Computed values

- VTi4Ge3 (I4/mcm), +2.4% [110] uniaxial strain, lateral dimensions fixed: GGA-PBEsol electronic density of states near the Fermi level (within about 0.4 eV) 0.902 states/eV per atom, energy difference ΔE with respect to the unstrained lattice 7.956 meV/atom, applied uniaxial stress (σ > 0 for tension) 7.082 GPa
- PbRh2Cr (I4/mmm), biaxially strained by +2% in the (001) plane, cell otherwise fixed: GGA-PBEsol electronic density of states near the Fermi level (within about 0.4 eV) 0.653 states/eV per atom, largest single-site spin moment (m_max) 2.914 μ_B, energy difference ΔE with respect to the unstrained lattice 13.69 meV/atom, average in-plane normal stress (+ tensile, − compressive) 6.776 GPa
- Li2BaSiO4 (I-42m): r²SCAN calculated Eg (direct) 5.529 eV
- InAu2Mg (Fm-3m): revTPSS electronic density of states near the Fermi level (within about 0.2 eV) 0.261 states/eV per atom, Fermi velocity averaged over the Fermi surface 13.56 10⁵ m/s